DFT results

Formula; Space group; Functional; Bulk modulus B_0 [GPa]
SrY2Sn9; P4/mmm; DFT-r2SCAN; 56